According to HISS, B substituting for the Si atom at a dangling-bond site (three Si back bonds) near the HfO₂/Si(001) interface (in the silicon layer, 0.7 Å away from interface 2 with HfO₂, bottom (001) face) (remark: one site in one model; not checked against measurements) has a passivation reaction energy (negative if exothermic) exchanging atoms with α-rhombohedral B and Si (Fermi level at mid-gap of Si) of 1.06 eV.
According to LAK with a full core hole on r2SCAN geometries, an O atom (neighbours Zn at 1.94 Å (which has 4 O), Zn at 1.94 Å (4 O), In at 2.14 Å (6 O); 3.61 Å from the defect) at an O vacancy (charge 0; the missing O was bonded to 1 In and 3 Zn; nearest metals In at 1.8 Å, Zn at 1.9 Å, Zn at 2.1 Å, Zn at 2.7 Å and Zn at 3.7 Å) in a-InGaZnO (In:Ga:Zn = 5:1:6) (1 eV broadening applied, energy calibrant: measured ZnO peak) (remark: such values missed their lab check; a learned potential made the glass) has a X-ray absorption onset E_onset at the O K edge (0.25 Mb criterion) of 531.42 eV, a spectral centroid E_c of the oxygen K-edge absorption in the range 528 to 548 eV of 538.26 eV, a position of the 1st of 4 absorption peaks at the O K edge of 533.9 eV, an absorption peak position E_peak at the O K edge (peak 2 of 4) of 537.5 eV, an O K-edge absorption peak energy (3rd of 4 peaks) of 542.9 eV and a photon energy of the 4th of 4 absorption maxima at the oxygen K edge of 545.3 eV.
According to r2SCAN, a Ga atom (bonded to 4 O; 3.80 Å from the defect) at an O vacancy holding two H (charge +2; as one H on metal and a hydroxyl; the missing O was bonded to 2 Ga and 2 Zn; nearest metals Zn at 1.5 Å, Ga at 1.9 Å, Zn at 2.2 Å, Ga at 2.3 Å and Ga at 3.3 Å) in amorphous In-Ga-Zn oxide (In:Ga:Zn = 1:3:2) (remark: such values missed their lab check; a learned potential made the glass) has a ⁷¹Ga quadrupole coupling constant (C_Q) of -18.5 MHz and an electric-field-gradient (EFG) asymmetry η of 0.55.
At the rev-vdW-DF2 level, the HfSi(210) surface reaction CHCHC* → CCHC* + H* (Si-terminated slab, cell edges b < c < a) (remark: not checked against measurements) shows a Δ_rE for separately adsorbed species of 0.61 eV.
At the DD-r2SCAN level, In on Hf's site next to Ti on Hf's site in monoclinic HfO2 (P21/c) (in its lowest form at each charge) (remark: the pair may not be bound; its two charges lie on unlike sites or axes; not checked against measurements) shows a charge-state transition level (2−/3−) referenced to the VBM of 5.92 eV, a ∂(ε(-2/-3) − E_VBM)/∂P of 41 meV/GPa and a rate of change with pressure of E_C − E_T for the (-2/-3) level of -33 meV/GPa.
At the r2SCAN+rVV10 level, the reaction Si-O + H2 → Si-H + H-O of one molecule with one Si-O bond in low-density SiO₂ glass (single representative site in the absence of the molecule, bond length 1.61 Å, bond angle 146° at O, nearest neighbors 4 O for the attacked Si and 2 Si for the leaving O) (remark: the glass is a bond-switching model) shows a Bader effective charge of the Si being attacked of 3.26 e and a net Bader charge on the departing O of -1.63 e.
According to transition-state theory on HSE06-D3(BJ)//r2SCAN+rVV10, the reaction O-H* + SnMe(NMe2)3 → O-Sn(NMe2)3* + CH4 (first ligand exchange) on hydroxylated rutile SnO₂ (110) surface with terminal and bridging OH densities of 4.7 and 4.7 nm⁻² respectively (slab model with a 1.29 nm² lateral cell) (remark: r2SCAN+rVV10 missed its lab check on barriers; a barrierless path may exist; a lower path may exist; charge probably enters the slab's conduction band, so it's sensitive to the k-mesh and method; sensitive to the slab's thickness) has a lg(k/s⁻¹), adsorbed state → TS, at 100 °C of -5.4, a lg(k/s⁻¹), adsorbed state → TS, at 200 °C of -1.6, a lg(k/s⁻¹), adsorbed state → TS, at 300 °C of 0.8 and a lg(k/s⁻¹), adsorbed state → TS, at 400 °C of 2.5.
According to a mean-field microkinetic model on RPBE//rev-vdW-DF2 (worse than guessing on published processes), thermal ALD of TiSi2 on Si/Ti-terminated C54-TiSi2(131) (axes a < b < c) from Ti(N(CH3)2)2Cl2, then SiHCl3, then H2 (doses: 10 Pa for 2 s then 100 Pa for 10 s then 100 Pa for 10 s, with 5 s purges) (remark: this model missed its lab check; growth from the precursor alone may be false; the model has no sink for the precursor's carbon, so any that stays limits growth; some by-products' volatility is assumed; saturation is unsure, as dense layers rebuild the surface; no growth of TiSi2; that may be false, as this functional puts deposition too far uphill) has a net Si atom uptake per ALD cycle at 200 °C of 0.00 atoms/nm², a net Ti atom uptake per ALD cycle at 200 °C of 0.00 atoms/nm², a net Si atom uptake per ALD cycle at 300 °C of 0.050 atoms/nm², a net Ti atom uptake per ALD cycle at 300 °C of 0.025 atoms/nm², a net Si atom uptake per ALD cycle at 400 °C of 0.24 atoms/nm² and a net Ti atom uptake per ALD cycle at 400 °C of 0.12 atoms/nm².
At the HSE06 on r2SCAN geometries level, an O atom (bonded to 2 In and 2 Ga at 1.94 to 2.37 Å) in amorphous In-Ga-Zn oxide (In:Ga:Zn = 2:3:1) (defect-free, quenched sample 8) (remark: such values missed their lab check; a learned potential made the glass) shows a ¹⁷O quadrupolar coupling constant C_Q of 1.82 MHz.
At the PBEsol level, Cu on the Co sublattice at the Σ3 (112)[1-10] symmetric tilt GB of CaF2-type CoSi₂ (A = 1.04 nm² per solute) (remark: not checked against measurements) shows an energy change on moving the solute from a substitutional site in bulk CoSi₂ to the most stable segregation site of -0.22 eV.
At the r2SCAN on HSE06 geometries level, the point defect La_Zr in baddeleyite (O₂Zr) (charge +2, spin 3/2, about C1 symmetry, nucleus: Zr with 7 O at 2.01 to 2.35 Å, 7.51 Å from the atom with the most spin) (remark: a lower, rearranged state exists; the isotropic part lacks core polarization; in a test radical the isotropic part was over 25% off the all-electron value) shows a ⁹¹Zr anisotropic hyperfine coupling constant b (A∥ = a + 2b) of -0.47 MHz.
According to RPBE//r2SCAN+rVV10, the etch step (*Si)3SiCl + H2O(g) → (*Si)3Si(OH) + HCl(g) (H2O replacing Cl) on chlorine-terminated silicon (111) with one Si-Cl bond per top-layer atom (simulation box with 1.15 nm² in-plane area) (remark: r2SCAN+rVV10 missed its lab check on barriers) has an activation energy from the adsorbed state of 1.69 eV, an energy of the transition state with respect to the infinitely separated reactants of 1.74 eV, a reverse activation energy relative to the adsorbed products of 1.74 eV and an overall activation barrier including desorption (largest uphill energy difference from any state to a later one) of 1.74 eV.
At the r2SCAN+rVV10//rev-vdW-DF2 level, the reaction Ir(MeCp)(cod)* → Ir(cod)* + (MeCp)* on Ir(211) precovered with 7.7 O per nm² (1.82 nm² cell, cod: 1,5-cyclooctadiene) (remark: the same calculation in rev-vdW-DF2 missed its lab check on clean surfaces' barriers; the top lies below the separated reactants or products) shows a TS energy vs. gas-phase reactant of -2.91 eV.
At the binary-encounter-Bethe (BEB) theory on G0W0 levels//ωB97X-D3(BJ) level, gaseous CF3CF=CHF (name: (Z)-1,2,3,3,3-pentafluoropropene) (remark: this method missed its lab check) shows a σ_max (total electron-impact ionization) of 10.7 Å².
At the LAK on r2SCAN geometries level, an O atom (bonded to 4 In; 3.65 Å from the defect) at interstitial H (charge +1; as a hydroxyl; nearest metals In at 2.5 Å, In at 2.5 Å, In at 2.8 Å, In at 3.0 Å and In at 3.1 Å) in non-crystalline In-Ga oxide of metal composition In:Ga = 2:1 (remark: such values missed their lab check; a learned potential made the glass) shows a ¹⁷O quadrupolar coupling constant C_Q of 1.80 MHz.
According to r2SCAN, a Ga atom (with a share of the trapped electrons; neighbours O at 1.83, 1.90 and 1.91 Å; nearest metal Ga at 2.48 Å; 1.43 Å from the defect) at an O vacancy (charge 0; the missing O was bonded to 3 Ga; nearest metals Ga at 1.4 Å, Ga at 1.7 Å, Ga at 2.4 Å, Zn at 3.4 Å and Zn at 3.7 Å) in non-crystalline Ga-Zn oxide of metal composition Ga:Zn = 1:2 (remark: such values missed their lab check; a learned potential made the glass; includes a lasting rearrangement of the glass) has a ⁷¹Ga quadrupole coupling constant (C_Q) of -25.1 MHz and an electric-field-gradient (EFG) asymmetry η of 0.58.
According to HSE06, a N_B-V_B pair in hexagonal BN (at the measured lattice, charge -2, spin 1/2, about C1 symmetry, nucleus: N with 1 N at 1.42 Å and 2 B at 1.46 to 1.52 Å, 1.42 Å from the atom with the most spin) has an isotropic hyperfine parameter A_iso of ¹⁴N of -3.65 MHz, a dipolar hyperfine coupling T of ¹⁴N (A∥ = A_iso + 2T) of 1.82 MHz, a ¹⁴N quadrupole coupling constant e²qQ/h of 5.29 MHz, an EFG asymmetry (V_xx − V_yy)/V_zz of 0.38, a net spin within the atom's Voronoi cell of 0.024 electrons and a site-projected net spin of s character (PAW sphere) of -0.001 electrons.
According to r2SCAN+rVV10//rev-vdW-DF2, the sublimation In2(C8H18As)2(Et)4(s) → In2(C8H18As)2(Et)4(g) (C8H18As has SMILES CC(C)(C)[As-]C(C)(C)C) (molecular crystal, SG P2/c, 2 f.u./primitive cell) (remark: the same calculation in rev-vdW-DF2 missed its lab check on differences between like compounds) has a ΔH_sub(298 K) of 158.5 kJ/mol.
According to r2SCAN on HSE06 geometries, a Mg_Al-N_O pair in alpha-Al₂O₃ (R-3c) (charge state +3, total spin 1/2, approximate point group C1) has a net spin magnetization summed over all Al sites of 0.03 electrons, a net spin magnetization summed over all Mg sites of 0.01 electrons, a net spin magnetization summed over all N sites of 0.64 electrons and a net spin magnetization summed over all O sites of 0.33 electrons.
According to transition-state theory on r2SCAN+rVV10, the ligand transfer F* + SiBr4 → Br* + SiFBr3, which hands Br to a top Al atom (originally bonded to 5 F) on α-AlF₃(01-12), 5c site (periodic surface cell, 1.92 nm² in area) (remark: this method missed its lab check on barriers; the products lie above the transition state) has a log10 of the rate in s⁻¹ at which a free site reacts over the barrier with the gas at 1 Torr, 250 °C of 4.0, a log10 of the rate in s⁻¹ at which a free site reacts over the barrier with the gas at 1 Torr, 350 °C of 3.4, a log10 of the rate coefficient in s⁻¹ for crossing the activation barrier from the adsorbed state, 150 °C of 9.8, a log10 of the rate coefficient in s⁻¹ for crossing the activation barrier from the adsorbed state, 250 °C of 10.4 and a log10 of the rate coefficient in s⁻¹ for crossing the activation barrier from the adsorbed state, 350 °C of 10.7.
At the RPBE//rev-vdW-DF2 level, the elementary reaction cyclo[CH₂CH₂CH₂CHCH]_ads → cyclo[CH₂CH₂CHCHCH]_ads + H_ads over Si-terminated ZrSi₂(021) (axis setting c < a < b) shows a reaction barrier measured from the adsorbed reactant of 1.30 eV and a TS energy vs. gas-phase reactant of 1.03 eV.
According to r2SCAN, an O atom (bonded to 1 In, 1 Ga and 1 Zn at 1.84 to 2.12 Å) in a-InGaZnO (In:Ga:Zn = 2:1:3) (pristine structure from quench run 7) (remark: such values missed their lab check; a learned potential made the glass) has a ¹⁷O quadrupolar coupling constant C_Q of 4.85 MHz and an electric-field-gradient (EFG) asymmetry η of 0.63.
According to r2SCAN+rVV10 on rev-vdW-DF2 geometries, an ordered monolayer of the phosphonic acid C18H39O3P (R-PO(OH)2 → RPO3H* + ½ H2, R = octadecyl) on unmodified aluminum (111) (molecular coverage 4.84 nm⁻², 1 per periodic cell) (remark: this kind of calculation missed its lab check; such changes were mostly too negative; a thicker slab binds a little more weakly) has a coating-induced work function change of -2.23 eV.
According to binary-encounter-Bethe (BEB) theory on G0W0 levels//ωB97X-D3(BJ), gaseous SiH2(vinyl) (name: dihydrido(vinyl)silicon) (remark: not checked against measurements) has an electron-impact TICS at 10 eV of 0.318 Å², an electron-impact TICS at 12 eV of 0.769 Å², an electron-impact TICS at 15 eV of 2.05 Å², an electron-impact TICS at 20 eV of 4.33 Å², an electron-impact TICS at 30 eV of 7.44 Å² and an electron-impact TICS at 50 eV of 9.52 Å².
At the r2SCAN on HSE06 geometries level, a B_Al-V_Al pair in wurtzite AlN (P6₃mc) (charge -1, spin 1, about C1 symmetry, nucleus: Al with 4 N at 1.88 to 1.94 Å, 1.94 Å from the atom with the most spin) (remark: the isotropic part lacks core polarization) shows a ²⁷Al isotropic hyperfine coupling constant of -14.1 MHz and a ²⁷Al anisotropic hyperfine constant b (A∥ = a + 2b) of 0.27 MHz.
At the HSE06 ΔSCF on r2SCAN+rVV10 geometries level, an N atom (in C9H24HfN3; bonded to 2 C and Hf; one of 3 alike) of the adsorbed product of the step O-H* + Hf(NEtMe)4 → O-Hf(NEtMe)3* + HNEtMe on hydroxylated ZnO(10-10) surface of wurtzite with 3.0 terminal OH, 3.0 bridging OH and 3.0 H₂O molecules per nm² (0.75 nm⁻² coverage) (remark: not checked against measurements; the product may have lower forms) shows a N 1s BE shift with respect to N attached to 2 C and one Hf in gas-phase tetrakis(ethylmethylamino)hafnium of -0.96 eV.
According to dielectric-dependent r2SCAN hybrid on r2SCAN geometries, interstitial Na atom at the Si-type core of the Frank partial of vacancy character in hexagonal CSi (P6₃mc) (4H polytype, b = 1/4[0001], line direction ⟨11-20⟩, fault plane (0001), lowest-energy core found, one defect every 12.3 Å along the line) (remark: the same calculation in r2SCAN missed its lab check in Si) has a segregation energy to the dislocation for charge state +1, sign chosen so that positive means attraction of 3.73 eV.
According to TASK on r2SCAN geometries, cubic SrTiO3 (Pm-3m) with Sb on 3.7% of the Ti sites (6.2×10²⁰ cm⁻³) (periodic array of neutral dopants, at the undoped r2SCAN lattice, no spin-orbit coupling) (remark: not checked against measurements; forms that distort the whole host were lower) has an E_F − E_CBM of the pure host at equal electron concentration with a homogeneous compensating background charge of 0.103 eV.
According to r2SCAN+rVV10, the reaction 1/2 S2(g) → S(surface) on initially clean Ru(10-10) after adsorption of 2.2 S atoms per nm² (periodic surface cell, 0.92 nm² in area) (remark: this method missed its lab check; r2SCAN+rVV10's magnetism here may be an artefact) has an avg. reaction energy, zero to current coverage of -3.75 eV and a mean ΔE_rxn from 1.1 nm⁻² up to this coverage of -3.73 eV.
At the HSE06 ΔSCF on r2SCAN+rVV10 geometries level, a surface N atom (bonded to 2 Si, and to C of the adsorbate; 0.3 Å below the adsorbate-free surface's top heavy atom; one of 2 alike) beside intact adsorbed CoCp(CO)2 on pristine β-Si₃N₄(0001) (0.67 nm⁻² coverage) (remark: its lab check passed, but had no case like this; the surface is metastable, as it has a lower form) shows a N 1s core-level binding energy (CLBE, from the surface's pre-adsorption vacuum level, aligned to one measured peak) of 404.02 eV and a XPS chemical shift of N 1s from the substrate component of 1.36 eV.
According to r2SCAN, a Ga atom (bonded to 4 O; 3.27 Å from the defect) at interstitial H (charge -1; as H on metal; nearest metals Ga at 1.6 Å, In at 2.3 Å, Ga at 3.0 Å, In at 3.1 Å and Ga at 3.2 Å) in non-crystalline In-Ga oxide of metal composition In:Ga = 1:5 (remark: not checked against measurements; a learned potential made the glass; usually not the lowest form at this charge; without the cell's charged background, about 0.2 eV higher per unit of positive charge; with the core hole its sign may differ) has an initial-state Ga 1s core-level shift (CLS) from the mean Ga binding energy in the defect-free film of 0.02 eV and an initial-state gallium 1s core-electron binding energy minus that of the same atom without the defect of 0.00 eV.
According to r2SCAN, the substitutional W-W pair on Cu sites in cubic Cu (Fm-3m) (supercell with 108 lattice sites) (remark: not checked against measurements; the interaction reaches far, so further shells and periodic images may matter; only an order of magnitude, with no vibrational entropy) has a common logarithm of the equilibrium pair formation constant at 100 °C (pairs over the product of unbound solutes, each normalised per host atom, at infinite dilution) of 15.0 and a common logarithm of the equilibrium pair formation constant at 400 °C (pairs over the product of unbound solutes, each normalised per host atom, at infinite dilution) of 8.7.